Calculated properties

Zr$_2$VS$_4$Se$_2$ (Cm) / vdW-DF2 (remark: doubtful: it includes the strain energy of another functional's geometry) / E$_f$: -1.4 eV/atom
HfTaSnSe$_6$ (Cm) / rev-vdW-DF2 / atomic volume: 25 Å^3/atom
TaNbO$_5$ (Cm), shear strain of +4.5% between the [001] and [010] directions / MGGAC / computed E$_{gap}$: 3.6 eV
O3-NaScO2 (R-3m), +4.5% shear strain between [0001] and [1-100] / DFT (PBEsol) / strong-absorption onset (α = 10 μm⁻¹): 4.699 eV / reflectance at 589 nm: 12.37 % / n(589 nm): 2.085 / extinction coefficient at 589 nm: 0.000 / n(193 nm): 2.340 / extinction coefficient at 193 nm: 0.889